formula	case	theory	smallest bond length between Cl of the adsorbate and Si of the surface [Å]
atomic Cl on CH₂CHCH₂-precovered (1.7 nm⁻²) Ni/Si-terminated NiSi(111)	1.16 nm² cell	rev-vdW-DF2	2.12